Simulation summary

Compound  Symmetry  Case  Theory  Remark  Result
bcc Mo Σ5 (001) twist grain boundary containing Sc  -  one impurity atom per 0.99 nm²  RPBE  the same calculation in r2SCAN missed its lab check  segregation energy at the preferred site with respect to the substitutional position in bulk Mo (negative = exothermic) -0.40 eV
MoN (molybdenum nitride)  No. 62  Ca$_{\mathrm{Mo}}$  r²SCAN  -  QTAIM atomic charge q(Ca) 1.31 e; atomic magnetic moment of calcium 0 μB; Ω$_{rel}$ 4.9 Å³; d$_{min}$(Ca-N) 2.24 Å; d$_{min}$(Ca-Mo) 2.80 Å
reaction Ti(CH3)2Cp2(g) + 6 Al(CH3)2Cl(g) + 13/2 H2(g) → Al3Ti(s) + 3 Al(CH3)Cl2(g) + 2 CpH(g) + 11 CH4(g)  -  -  rev-vdW-DF2  this method missed its lab check, putting depositions too far uphill  electronic energy change of the reaction, ΔE -6.53 eV; ΔG$_{rxn}$ (200 °C, each gas at 1 bar) -6.29 eV; ΔG$_{rxn}$ (300 °C, each gas at 1 bar) -6.43 eV; ΔG$_{rxn}$ (400 °C, each gas at 1 bar) -6.53 eV
the transition state for diffusion of S into the Si/Ti-terminated Ti5Si3(0001) surface  -  2.1 S atoms/nm², between its most stable site on the surface and that up to 2.15 Å deep  rev-vdW-DF2  -  largest shift in a host atom's position 0.59 Å; elastic energy of the host crystal 1.63 eV